Within DFT-LDA, L12 Pt3Ag is found to have a D(E) averaged from about 0.4 eV below to about 0.4 eV above E_F of 0.910 states/eV per atom.
Within optB86b-vdW, RuCo4Cu9 in P-6m2 is found to have a D(E) averaged from about 0.4 eV below to about 0.4 eV above E_F of 0.840 states/eV per atom, a spin polarization near the Fermi level of -45.93 % and a largest local spin magnetic moment μ_spin of 1.493 μB.
Sb-site Sn (3-fold site) in YSb4Te7 in P-3m1, No. 164 (1 out of 12) was studied in rVV10, where its D(E) averaged from about 0.4 eV below to about 0.4 eV above E_F equals 0.369 states/eV per atom.
A neutral Pt vacancy in MgYPt2 intermetallic in Fm-3m, No. 225 (32-atom simulation cell) was studied in r2SCAN meta-GGA, where its D(E) averaged from about 0.4 eV below to about 0.4 eV above E_F equals 0.425 states/eV per atom.
A neutral Pt vacancy (5-fold site) in Ba2Pt3AgSn4 intermetallic in P-4m2, No. 115 (30-atom simulation cell) was studied in DFT (PBEsol), where its D(E) averaged from about 0.4 eV below to about 0.4 eV above E_F equals 0.528 states/eV per atom.
Within TM, a neutral Au vacancy in NbAuAl intermetallic in I4mm, No. 107 (27-atom simulation cell) is found to have a D(E) averaged from about 0.4 eV below to about 0.4 eV above E_F of 0.486 states/eV per atom.
Within r2SCAN meta-GGA, Pd4Cu5 in Immm is found to have a D(E) averaged from about 0.4 eV below to about 0.4 eV above E_F of 0.541 states/eV per atom.
Within r2SCAN meta-GGA, Pt substituting for Ir in Ru3Ir2Co in P-3m1 (5.56% Pt) is found to have a D(E) averaged from about 0.4 eV below to about 0.4 eV above E_F of 0.973 states/eV per atom, a spin polarization near the Fermi level of -7.29 % and a largest local spin magnetic moment μ_spin of 1.999 μB.
Within optB86b-vdW, V2NbGa2 intermetallic in P4/mbm, No. 127 is found to have a D(E) averaged from about 0.4 eV below to about 0.4 eV above E_F of 0.624 states/eV per atom.
Within HSEsol, Ba-site Sr (6-fold site) in barium gold nitride Ba8AuN2 in C2/m, No. 12 (dopant: Sr, 12.5%) is found to have a D(E) averaged from about 0.4 eV below to about 0.4 eV above E_F of 0.678 states/eV per atom.
Within rev-vdW-DF2, a neutral Rh vacancy in SrPdRhGe2 in P4/nmm (30-atom cell) is found to have a D(E) averaged from about 0.4 eV below to about 0.4 eV above E_F of 0.499 states/eV per atom.
Si-site Ni in strontium magnesium iridium silicide SrMg2Ir4Si4 in I-42m, No. 121 (1 out of 12) was studied in HSE06 hybrid DFT, where its D(E) averaged from about 0.4 eV below to about 0.4 eV above E_F equals 0.304 states/eV per atom.
A neutral Fe antisite on the Au site in Hf5Fe2Au intermetallic in I4/mcm, No. 140 (32-atom simulation cell) was studied in r2SCAN meta-GGA, where its D(E) averaged from about 0.4 eV below to about 0.4 eV above E_F equals 0.877 states/eV per atom.
Within HISS, La2Cu4Ga3Sn intermetallic in P-4m2, No. 115 is found to have a D(E) averaged from about 0.4 eV below to about 0.4 eV above E_F of 0.409 states/eV per atom.
Within r2SCAN-L, Nb3Mo intermetallic in P4/mmm, No. 123 is found to have a D(E) averaged from about 0.4 eV below to about 0.4 eV above E_F of 1.165 states/eV per atom.
A neutral La vacancy in lanthanum tantalum oxide La6TaO12 in R-3, No. 148 (38-atom simulation cell) was studied in HSEsol, where its D(E) averaged from about 0.4 eV below to about 0.4 eV above E_F equals 0.678 states/eV per atom.
Within r2SCAN meta-GGA, a neutral Ga vacancy in Pt6AuGa intermetallic in P4/mmm, No. 123 (32-atom simulation cell) is found to have a D(E) averaged from about 0.4 eV below to about 0.4 eV above E_F of 0.850 states/eV per atom.
Mg8LaZn4 intermetallic in I4/mmm, No. 139 was studied in HSE06 hybrid DFT (remark: doubtful), where its D(E) averaged from about 0.4 eV below to about 0.4 eV above E_F equals 0.278 states/eV per atom.
A neutral Pt vacancy (site 3 of 4) in ScPt9Sn2 intermetallic in P4/mmm, No. 123 (24-atom simulation cell) was studied in HSE06 hybrid DFT, where its D(E) averaged from about 0.4 eV below to about 0.4 eV above E_F equals 0.397 states/eV per atom.
Within r2SCAN meta-GGA, Ti-site Pd in rocksalt titanium mononitride (dopant: Pd, 6.25%) is found to have a D(E) averaged from about 0.4 eV below to about 0.4 eV above E_F of 0.471 states/eV per atom.
A neutral Hf antisite on the Zn site in ScHfRhZn intermetallic in F-43m, No. 216 (32-atom simulation cell) was studied in HSE03, where its D(E) averaged from about 0.4 eV below to about 0.4 eV above E_F equals 0.603 states/eV per atom.
A neutral Hf vacancy (next to 12 Co, 1 Hf and 3 Nb) in Hf3NbCo8 in R3m (36-atom cell) was studied in DFT (PBEsol), where its D(E) averaged from about 0.4 eV below to about 0.4 eV above E_F equals 1.348 states/eV per atom, its net spin magnetic moment per cell equals 0.001 μB and its largest local spin magnetic moment μ_spin equals 0.000 μB.
Ta2Mo4BC3 in Amm2, No. 38 was studied in DFT-LDA, where its D(E) averaged from about 0.4 eV below to about 0.4 eV above E_F equals 0.550 states/eV per atom.
La8PtPd5 in I-4 was studied in DFT (PBEsol), where its D(E) averaged from about 0.4 eV below to about 0.4 eV above E_F equals 0.985 states/eV per atom.